Task: estimate the HSE06 hybrid DFT result for N on Zr's site in free-standing monolayer ZrNCl (β) (remark: the defect holds the carrier little better than the perfect sheet does; such values missed their lab check).
Answer: transition level above valence band (+2/+1) -0.39 eV, transition level below conduction band (+2/+1) 3.28 eV and transition level relative to the vacuum level (+2/+1) -7.81 eV

Q: What does DD-r2SCAN give for S incorporated on the O sublattice in monoclinic HfO₂ (on the O site with 3 Hf neighbours at a mean 2.08 Å, net spin 0 μB at charge +2 and 1 μB at charge +1) (remark: it has rearranged away from the named sites; one charge is never the lowest (negative U))?
A: The transition level above valence band (+2/+1) is 2.87 eV and the transition level below conduction band (+2/+1) is 3.71 eV.

Q: What does r2SCAN meta-GGA give for an extra Ru atom in amorphous Ta3N5 (mean over cells' lowest sites) (remark: not checked against measurements; a learned potential made the glass; charge or spin leaves the guest in some cells)?
A: The transition level above valence band (+2/+1) is 1.33 eV and the transition level above valence band (+1/0) is 1.44 eV.

Q: What does DD-r2SCAN give for interstitial H next to interstitial H in hexagonal La2O3 (P-3m1) (in its lowest form at each charge) (remark: not checked against measurements)?
A: The transition level above valence band (+2/0) is 3.49 eV, the pressure coefficient of the transition level's height above the valence band (+2/0) is -46 meV/GPa and the pressure coefficient of the transition level's depth below the conduction band (+2/0) is 49 meV/GPa.

Q: What does r2SCAN meta-GGA give for a defect pair of interstitial H and an O interstitial in bixbyite In₂O₃ (in its lowest form at each charge) (remark: the pair may not be bound; one charge would lose its carrier to a band; not checked against measurements)?
A: The transition level above valence band (+2/+1) is -0.12 eV, the pressure coefficient of the transition level's height above the valence band (+2/+1) is -14 meV/GPa and the pressure coefficient of the transition level's depth below the conduction band (+2/+1) is 48 meV/GPa.

Task: estimate the DD-RSH-CAM result for Sb on Zn's site in ZnTe (F-43m) (remark: spin-orbit coupling matters here, and is left out; a charge may not be stable).
Answer: transition level above valence band (+2/+1) 0.26 eV, transition level below conduction band (+2/+1) 2.55 eV, transition level above valence band (-1/-2) 2.40 eV and transition level below conduction band (-1/-2) 0.40 eV

Task: estimate the HSE06 hybrid DFT result for interstitial P in c-BN (remark: a lower state may be missing; the host's gap may be too narrow; the guest may have taken a host atom's site; this method missed its lab check).
Answer: transition level above valence band (+3/+1) 1.75 eV, transition level below conduction band (+3/+1) 4.04 eV, transition level above valence band (+1/0) 4.61 eV, transition level below conduction band (+1/0) 1.18 eV, transition level above valence band (0/-1) 5.46 eV and transition level below conduction band (0/-1) 0.33 eV

Task: estimate the HSE06 hybrid DFT result for F incorporated on the Te sublattice in rhombohedral Bi₂Te₃ (R3̄m) (on the 3a site with 6 Bi neighbours at a mean 3.27 Å) (remark: spin-orbit coupling matters here, and is left out; this method missed its lab check).
Answer: transition level above valence band (+1/-1) 0.72 eV and transition level below conduction band (+1/-1) 0.12 eV

Task: estimate the r2SCAN with HSE06 band edges result for Bi incorporated on the Mg sublattice in B1 MgO (remark: spin-orbit coupling matters here, and is left out; an unsure finite-size correction; the host's gap may be too narrow).
Answer: transition level above valence band (+3/+2) 1.31 eV, transition level below conduction band (+3/+2) 5.23 eV, transition level above valence band (+2/+1) 1.69 eV and transition level below conduction band (+2/+1) 4.85 eV

Q: What does rev-vdW-DF2 give for Cu on Mo's site in free-standing monolayer 2H-MoS2 (remark: such values missed their lab check)?
A: The transition level above valence band (+1/0) is 0.32 eV, the transition level below conduction band (+1/0) is 1.40 eV, the transition level relative to the vacuum level (+1/0) is -5.84 eV, the transition level above valence band (0/-1) is 1.05 eV, the transition level below conduction band (0/-1) is 0.68 eV and the transition level relative to the vacuum level (0/-1) is -5.11 eV.

Q: What does r2SCAN with HSE06 band edges give for Mo incorporated on the Zr sublattice in ZrO₂ (P4₂/nmc) (remark: less sure for a partly filled d or f shell; the host's gap may be too narrow)?
A: The transition level above valence band (+2/+1) is 2.88 eV, the transition level below conduction band (+2/+1) is 2.82 eV, the transition level above valence band (+1/0) is 3.15 eV and the transition level below conduction band (+1/0) is 2.56 eV.

Task: estimate the HSE06 hybrid DFT result for Se incorporated on the N sublattice in α-Si₃N₄ (on the 6c site with 3 Si neighbours at a mean 1.73 Å) (remark: the host's gap may be too narrow; this method missed its lab check).
Answer: transition level above valence band (+1/-1) 4.14 eV, transition level below conduction band (+1/-1) 1.99 eV, transition level above valence band (-1/-3) 4.95 eV and transition level below conduction band (-1/-3) 1.18 eV